| compound | space group | theory | formation energy per atom [eV atom⁻¹] | experiment |
|---|---|---|---|---|
| Sr2GdMoO6 | P21/c | r2SCAN+U | -3.03 | - |
| Sr6N3ClF2 | P-3m1 | r2SCAN | -1.94 | - |
| strontium tin nitride Sr₄SnN₄ | P1̄ | r2SCAN+rVV10 | -0.76 | - |
| sodium copper zirconium sulfide NaCuZrS₃ | Cmcm | r2SCAN | -1.42 | - |
| ZnCoTe₃O₈ | C2 | r2SCAN+U | -1.31 | - |
| tantalum vanadium silicide Ta₂V₃Si | P6₃/mmc | r2SCAN | -0.37 | - |
| Y₃In₄ intermetallic | R3̄ | r2SCAN | -0.58 | - |
| CsLiZnTe2 | I-4m2 | r2SCAN+rVV10 | -1.05 | - |
| Y₅Pd₂In₄ intermetallic | Pbam | r2SCAN | -0.80 | - |
| Au2InGaO4 | P-3m1 | HSE06 | -1.05 | - |
| scandium gallium telluride Sc₅GaTe₄ | I4/m | r2SCAN+rVV10 | -1.21 | - |
| yttrium silver sulfide YAgS₂ | R3m | HSE06+D3 | -1.53 | - |
| ordered Sr₀.₂₅Ca₀.₇₅O | Cmmm | r2SCAN | -3.13 | - |
| potassium lithium cadmium telluride KLiCdTe₂ | I4̄m2 | r2SCAN+rVV10 | -0.99 | - |
| Na₆Ge₂S₇ | C2/c | r2SCAN | -1.10 | - |
| calcium titanium oxide Ca₃Ti₂O₇ | Cmc2₁ | HSE06 | -3.23 | formation enthalpy -3950.5 kJ/mol (298 K) |